PBEsol on rescaled r2SCAN geometries run on Al (aluminum) in Fm3̄m, cleavage through a sheet of Pt on Al sites in the (111) plane, 3.63 Pt per nm² or 1 per 4 primitive cells of the plane, neutral cell, cut between atomic planes 2.30 Å apart (remark: the same calculation in r2SCAN missed its lab check) finished: change in relaxed work of separation per Pt atom (bulk-to-surface segregation energy, negative if embrittling) = 0.07 eV, relative change in relaxed cleavage energy compared with the pristine crystal = 1.9 %